First-principles data

CsLuCdTe$_{3}$ [Cmcm, orthorhombic]; r2SCAN+rVV10; rigidity modulus 15 GPa; elastic modulus (E) 38 GPa
(0001) Hf$_{2}$ZnN surface [P6$_{3}$/mmc, hexagonal]; RPBE; adsorption energy of intact N$_{2}$ (RPBE) -1.87 eV
(0 0 1) Er$_{2}$Mo$_{2}$C$_{3}$ surface [C2/m, monoclinic]; DFT (r2SCAN); surface energy σ 1.98 J m⁻²
ZnMoTeO6 [P21212]; the RPA on parting layers (on PBEsol's orbitals, with r2SCAN+rVV10's spacing and relaxation); exfoliation energy per unit area at the RPA level 24.3 meV/Å^2
Ca$_{3}$Ga$_{2}$S$_{6}$ [R$\bar{3}$m, rhombohedral]; r2SCAN+rVV10; formation energy -1.67 eV per atom
Ba2MgAs2 [Ibam], (130) surface; DFT (r2SCAN); surface energy σ 0.59 J m⁻²
(1 1 1) W$_{31}$Sn surface [Fm$\bar{3}$m, cubic]; DFT (r2SCAN); surface energy σ 3.43 J m⁻²
ZnSbO2Cl [P21/m]; r2SCAN+rVV10; atomic volume 16.2 Å3/atom
Tb$_{2}$Mg [I4/mmm, tetragonal]; r2SCAN+rVV10; density 6.57 g/cm3; decomposition energy ΔE$_{d}$ (compound minus competing phases) 8 meV per atom; total density of states (TDOS) at E$_{F}$ 0.93 per eV per atom
LiZn2AlSe4 [I-42m]; RPBE (remark: +1.67 eV on another face); RPBE adsorption energy of H 1.13 eV
Nb$_{15}$OsB$_{16}$ [Cmm2, orthorhombic]; DFT (r2SCAN); rigidity modulus 197 GPa; elastic modulus (E) 476 GPa
thallium carbodiimide [P$\bar{1}$, triclinic]; r2SCAN+rVV10; bulk modulus B 20 GPa